Computed values

compound & space group & method & V/N [Å3/atom] \\
\hline
Sr$_{2}$ScAlO$_{5}$ & No. 36 & r²SCAN & 13.5 \\
Ba$_{2}$LaThO$_{6}$ & No. 14 & r²SCAN & 18.4 \\
C$_{16}$H$_{16}$Se$_{2}$ & No. 14 & r2SCAN+rVV10 & 9.3 \\
TiNbSb & No. 62 & r²SCAN & 19.2 \\